CCSD(T)//ωB97X-D3(BJ) run on gaseous TaS2, name: tantalum disulfide (remark: not checked against measurements) finished: IP_vert = 8.17 eV, ionization energy (adiabatic) = 8.18 eV, vertical electron affinity (VEA) = 2.37 eV, adiabatic electron affinity EA_ad = 2.42 eV, anion vertical detachment energy = 2.58 eV
B2GP-PLYP-D3(BJ)//ωB97X-D3(BJ) run on gaseous BMe2Et, name: ethyldimethylborane finished: IP_vert = 10.36 eV, ionization energy (adiabatic) = 9.30 eV
r2SCAN-D4//ωB97X-D3(BJ) run on gaseous MoO2Cl2(NHMe2), name: dichloro(dimethylamine)dioxomolybdenum (remark: not checked against measurements) finished: IP_vert = 10.16 eV, adiabatic ionization potential (cation consists of loosely bound fragments) = 8.27 eV, vertical electron affinity (VEA) = 1.36 eV, adiabatic electron affinity EA_ad = 2.00 eV, anion vertical detachment energy = 2.24 eV
ωB97M-V//ωB97X-D3(BJ) run on gaseous Mo(O)Me, name: methyloxomolybdenum (remark: not checked against measurements) finished: IP_vert = 7.69 eV, ionization energy (adiabatic) = 7.52 eV, vertical electron affinity (VEA) = 1.04 eV